DFT results

* Cu3SbS2Te2 in Cmm2, on the lattice of Cu3VS2Te2: DFT (PBEsol) D(E) averaged from about 0.2 eV below to about 0.2 eV above EF 0.344 states/eV per atom
* CuNi2Al3 in P4/mmm: DFT (PBEsol) D(E) averaged from about 0.2 eV below to about 0.2 eV above EF 0.317 states/eV per atom, modulus of rigidity (Hill average) 70.78 GPa, Young's modulus (Voigt–Reuss–Hill average) 184.7 GPa, elastic stiffness coefficient c11 200.1 GPa, elastic stiffness coefficient c12 146.9 GPa, elastic stiffness coefficient c13 131.1 GPa
* TaRuIrAl in Pmmm, no. 47, on the lattice of TaRuIrCo: DFT (PBEsol) D(E) averaged from about 0.2 eV below to about 0.2 eV above EF 0.756 states/eV per atom, mean magnitude of the group velocity on the Fermi surface 4.168 10⁵ m/s
* ScGe2 in Cmcm, +2% biaxial strain in the (001) plane: hybrid DFT (HSE06) D(E) averaged from about 0.2 eV below to about 0.2 eV above EF 0.381 states/eV per atom, strain energy 7.284 meV atom⁻¹, mean in-plane normal stress in the tension-positive convention 3.073 GPa
* Pt4Pb in I4/m, no. 87: DFT (r2SCAN) D(E) averaged from about 0.2 eV below to about 0.2 eV above EF 0.743 states/eV per atom
* LaYPtPd in F-43m, no. 216: SCAN D(E) averaged from about 0.2 eV below to about 0.2 eV above EF 0.573 states/eV per atom, mean magnitude of the group velocity on the Fermi surface 6.553 10⁵ m/s
* Ta2Se3 in P21/m: WC D(E) averaged from about 0.2 eV below to about 0.2 eV above EF 0.431 states/eV per atom
* BaNiZn in P-6m2: DFT (r2SCAN) D(E) averaged from about 0.2 eV below to about 0.2 eV above EF 0.490 states/eV per atom, mean magnitude of the group velocity on the Fermi surface 4.547 10⁵ m/s, direction-averaged Drude plasma frequency 3.628 eV, Drude ħω_p (ab-plane component) 3.848 eV, free-carrier plasma energy in the c direction 3.143 eV, bulk resistivity × MFP, directional mean 21.36 10⁻¹⁶ Ω m²
* Ca2Au in Cmce, no. 64, +1% uniaxial strain along [100], other dimensions held: r2SCAN+SOC D(E) averaged from about 0.2 eV below to about 0.2 eV above EF 0.768 states/eV per atom
* Sc2C in R-3m: DFT (PBEsol) D(E) averaged from about 0.2 eV below to about 0.2 eV above EF 0.846 states/eV per atom, mean magnitude of the group velocity on the Fermi surface 1.851 10⁵ m/s, modulus of rigidity (Hill average) 44.40 GPa, Young's modulus (Voigt–Reuss–Hill average) 113.0 GPa, elastic stiffness coefficient c11 202.6 GPa, elastic stiffness coefficient c12 63.74 GPa
* Sc4CB in P2/m, no. 10: DFT-LDA D(E) averaged from about 0.2 eV below to about 0.2 eV above EF 1.093 states/eV per atom
* FeN4 in P-1, no. 2, -3% biaxial strain in the (001) plane, other dimensions held: DFT (PBEsol) D(E) averaged from about 0.2 eV below to about 0.2 eV above EF 0.323 states/eV per atom, near-EF spin polarization -44.70 %, highest spin magnetic moment among all atomic sites 0.122 μB, strain energy 33.47 meV atom⁻¹, mean in-plane normal stress in the tension-positive convention -26.45 GPa
* Ga3B2P3Sb2 in R3m, +1% biaxial strain in the (0001) plane: DFT (PBEsol) D(E) averaged from about 0.2 eV below to about 0.2 eV above EF 0.116 states/eV per atom, strain energy 1.885 meV atom⁻¹, mean in-plane normal stress in the tension-positive convention 1.520 GPa
* Ta2MoC2Si in I4mm, no. 107: r2SCAN+SOC D(E) averaged from about 0.2 eV below to about 0.2 eV above EF 0.457 states/eV per atom
* Co2C in Pnnm, no. 58, +2.4% uniaxial strain along [100], other dimensions held: DFT (PBEsol) D(E) averaged from about 0.2 eV below to about 0.2 eV above EF 1.015 states/eV per atom, strain energy 5.979 meV atom⁻¹, applied uniaxial stress (σ > 0 for tension) 8.683 GPa
* MgLu3O in Pm-3m: hybrid DFT (HSE06) D(E) averaged from about 0.2 eV below to about 0.2 eV above EF 0.448 states/eV per atom, modulus of rigidity (Hill average) 51.71 GPa, Young's modulus (Voigt–Reuss–Hill average) 126.3 GPa, elastic stiffness coefficient c11 129.2 GPa, elastic stiffness coefficient c12 48.63 GPa, elastic stiffness coefficient c44 61.13 GPa
* Sc3HfSb2C2 in P3m1: DFT (PBEsol) D(E) averaged from about 0.2 eV below to about 0.2 eV above EF 0.459 states/eV per atom, modulus of rigidity (Hill average) 65.08 GPa, Young's modulus (Voigt–Reuss–Hill average) 164.3 GPa, elastic stiffness coefficient c11 204.2 GPa, elastic stiffness coefficient c12 80.92 GPa, elastic stiffness coefficient c13 66.10 GPa
* CrB-type YGe, +3.6% shear strain between [010] and [100]: WC D(E) averaged from about 0.2 eV below to about 0.2 eV above EF 0.518 states/eV per atom, mean magnitude of the group velocity on the Fermi surface 4.461 10⁵ m/s
* Sr2AuZn in Amm2: hybrid DFT (HSE06) D(E) averaged from about 0.2 eV below to about 0.2 eV above EF 0.577 states/eV per atom, mean magnitude of the group velocity on the Fermi surface 4.596 10⁵ m/s
* ordered Zr0.5Ti0.5Se2 in P2/m, no. 10: DFT-LDA D(E) averaged from about 0.2 eV below to about 0.2 eV above EF 0.238 states/eV per atom
* Ti2RuSi2 in Immm, no. 71: DFT (PBEsol) D(E) averaged from about 0.2 eV below to about 0.2 eV above EF 0.655 states/eV per atom, modulus of rigidity (Hill average) 96.44 GPa, Young's modulus (Voigt–Reuss–Hill average) 246.5 GPa, polycrystalline Poisson's ratio ν (Hill average) 0.278, polycrystalline longitudinal elastic wave velocity vl 7.346 km/s, polycrystalline transverse sound velocity 4.074 km/s
* HfV2C2N in P3m1, no. 156: DFT (r2SCAN) D(E) averaged from about 0.2 eV below to about 0.2 eV above EF 0.355 states/eV per atom, direction-averaged Drude plasma frequency 3.452 eV, Drude ħω_p (ab-plane component) 4.007 eV, free-carrier plasma energy in the c direction 1.909 eV, bulk resistivity × MFP, directional mean 15.73 10⁻¹⁶ Ω m², ρλ perpendicular to the c-axis 11.81 10⁻¹⁶ Ω m²
* Ti4SbN2S in P-6m2, no. 187, on the lattice of Ti4AsN2S: hybrid DFT (HSE06) D(E) averaged from about 0.2 eV below to about 0.2 eV above EF 0.245 states/eV per atom
* Nb3Mo2Rh in P4/mmm, no. 123: rev-vdW-DF2 D(E) averaged from about 0.2 eV below to about 0.2 eV above EF 0.692 states/eV per atom